one-shot HSE06 on r²SCAN+rVV10 orbitals and geometries gives a T-phase (P42/nmc) ZrO2 (101) film with 5 layers of metal ions and vacuum on both sides (indexed in a 3.6 × 3.6 × 5.2 Å basis, double-sided HF adsorption, 4 per side per 45 Å² cell) (remark: this method missed its lab check; sensitive to the arrangement of H; the k-mesh can miss a band edge) an ionization energy from the bulk VBM averaged over both surfaces of 8.12 eV.